Simulation summary

AlCu<sub>2</sub>Ca (space group R-3m, #166) was studied in SevenNet-l3i5 (machine-learned potential), where its lowest optical phonon at the zone centre (negative if imaginary) equals 110.7 cm⁻¹.

Al<sub>5</sub>N<sub>3</sub>As<sub>2</sub> (space group C2, #5) was studied in SevenNet-0 (machine-learned potential), where its lowest optical phonon at the zone centre (negative if imaginary) equals 126.1 cm⁻¹.

Within r²SCAN, Au<sub>2</sub>Ni<sub>7</sub> (space group P-62m, #189) is found to have a lowest optical phonon at the zone centre (negative if imaginary) of 43.19 cm⁻¹.

Within MACE-MPA-0 (machine-learned potential), SnLa<sub>3</sub>O<sub>2</sub> (space group I4/mmm, #139) is found to have a lowest optical phonon at the zone centre (negative if imaginary) of 43.91 cm⁻¹.

SnInNb<sub>4</sub>C<sub>2</sub> (space group P-6m2, #187) was studied in HSE06, where its lowest optical phonon at the zone centre (negative if imaginary) equals 72.18 cm⁻¹.

HfFeAuSi2 (space group I-4m2) was studied in PBEsol, where its lowest optical phonon at the zone centre (negative if imaginary) equals 87.86 cm⁻¹.

Within HSE06, Hf<sub>4</sub>Si<sub>2</sub>CP (space group P-3m1, #164) is found to have a lowest optical phonon at the zone centre (negative if imaginary) of 66.15 cm⁻¹.

tetragonal CHN (space group I4mm, #107) (at 1 GPa) was studied in HSE06+D3, where its lowest optical phonon at the zone centre (negative if imaginary) equals 232.8 cm⁻¹.

Within PBEsol, NbZrC<sub>2</sub> (space group P-3m1, #164) is found to have a lowest optical phonon at the zone centre (negative if imaginary) of 102.3 cm⁻¹.

ordered CoPdGe<sub>0.5</sub>Si<sub>0.5</sub> (space group P4mm, #99) was studied in PBEsol, where its lowest optical phonon at the zone centre (negative if imaginary) equals -27.45 cm⁻¹.

Within PBEsol, In<sub>5</sub>RhSc (space group P4/mmm, #123) is found to have a lowest optical phonon at the zone centre (negative if imaginary) of 78.17 cm⁻¹.

Within MACE-MPA-0 (machine-learned potential), Cu<sub>2</sub>BaSi (space group Pmmn, #59) is found to have a lowest optical phonon at the zone centre (negative if imaginary) of 55.68 cm⁻¹.

Within PBEsol, Cu<sub>5</sub>Ru<sub>4</sub>Co<sub>3</sub> (space group P3m1, #156) is found to have a lowest optical phonon at the zone centre (negative if imaginary) of 32.28 cm⁻¹.

Mn2IrCo2NiAl2 (space group Imma) was studied in SevenNet-l3i5 (machine-learned potential), where its lowest optical phonon at the zone centre (negative if imaginary) equals 71.60 cm⁻¹.

Within PET-OMAD-S (machine-learned potential), ordered Rb<sub>0.25</sub>Li<sub>0.75</sub>AlH (space group Pm, #6) is found to have a lowest optical phonon at the zone centre (negative if imaginary) of -156.8 cm⁻¹.

Pd<sub>7</sub>Zr<sub>2</sub> (space group C2/m, #12) was studied in EAM (force field), where its lowest optical phonon at the zone centre (negative if imaginary) equals 52.02 cm⁻¹.

Within PBEsol, PbS<sub>2</sub> (space group P4/nmm, #129) (on the lattice of NpS2) is found to have a lowest optical phonon at the zone centre (negative if imaginary) of -30.60 cm⁻¹.

Within MACE-MPA-0 (machine-learned potential), Al<sub>2</sub>Co<sub>5</sub>V (space group R-3m, #166) is found to have a lowest optical phonon at the zone centre (negative if imaginary) of 115.4 cm⁻¹.

ordered Hg<sub>0.75</sub>Zn<sub>0.25</sub>S<sub>0.5</sub>Se<sub>0.5</sub> (space group Cmm2, #35) was studied in PET-OMat-S+D3(BJ) (machine-learned potential), where its lowest optical phonon at the zone centre (negative if imaginary) equals 16.01 cm⁻¹.

CdZn3S2Se2 (space group Pmm2) was studied in HSE12s, where its lowest optical phonon at the zone centre (negative if imaginary) equals 52.38 cm⁻¹.

Within PET-OMat-S (machine-learned potential), ZnRu<sub>4</sub>Sc<sub>3</sub> (space group R-3m, #166) is found to have a lowest optical phonon at the zone centre (negative if imaginary) of 98.55 cm⁻¹.

HgNiCe (space group P-62m, #189) was studied in SevenNet-l3i5 (machine-learned potential), where its lowest optical phonon at the zone centre (negative if imaginary) equals 57.52 cm⁻¹.

NaAlSe2 (space group P-3m1) was studied in HSE06, where its lowest optical phonon at the zone centre (negative if imaginary) equals 124.5 cm⁻¹.

Ga<sub>2</sub>K<sub>2</sub>As<sub>3</sub> (space group P2<sub>1</sub>/c, #14) was studied in PBEsol, where its lowest optical phonon at the zone centre (negative if imaginary) equals 27.41 cm⁻¹.